Calculated properties

germanium dioxide in C2/m was studied in DD-RSH-CAM with spin-orbit coupling, where its theoretical DD-RSH-CAM minimum direct gap minus fundamental gap equals 0.07 eV.

Within DD-RSH-CAM with spin-orbit coupling, AgInF₄ in R-3m is found to have a theoretical DD-RSH-CAM minimum direct gap minus fundamental gap of 0.00 eV.

Within DD-RSH-CAM with spin-orbit coupling, Tl₂HgCd₃Te₅ in Cm is found to have a theoretical DD-RSH-CAM minimum direct gap minus fundamental gap of 0.07 eV.

Within DD-RSH-CAM, potassium chlorate in P3m1 is found to have a theoretical DD-RSH-CAM minimum direct gap minus fundamental gap of 0.02 eV.

Within DD-RSH-CAM, aluminum phosphate in P4₂/m is found to have a theoretical DD-RSH-CAM minimum direct gap minus fundamental gap of 0.02 eV.

Sb₂Si₃S₆ in P-1 was studied in DD-RSH-CAM with spin-orbit coupling, where its theoretical DD-RSH-CAM minimum direct gap minus fundamental gap equals 0.16 eV.

Within DD-RSH-CAM with spin-orbit coupling, magnesium metagermanate in C2/m is found to have a theoretical DD-RSH-CAM minimum direct gap minus fundamental gap of 0.00 eV.

Within DD-RSH-CAM with spin-orbit coupling, KMgSb in P4/nmm is found to have a theoretical DD-RSH-CAM minimum direct gap minus fundamental gap of 0.01 eV.

YSiBO₅ in C2/c was studied in DD-RSH-CAM with spin-orbit coupling, where its theoretical DD-RSH-CAM minimum direct gap minus fundamental gap equals 0.14 eV.

Within DD-RSH-CAM, calcium nitride in R32 is found to have a theoretical DD-RSH-CAM minimum direct gap minus fundamental gap of 0.40 eV.

Within DD-RSH-CAM with spin-orbit coupling, rubidium hexafluorogermanate in Immm is found to have a theoretical DD-RSH-CAM minimum direct gap minus fundamental gap of 0.01 eV.

Within DD-RSH-CAM with spin-orbit coupling, Ca₅ZnO₆ in C2/m is found to have a theoretical DD-RSH-CAM minimum direct gap minus fundamental gap of 0.00 eV.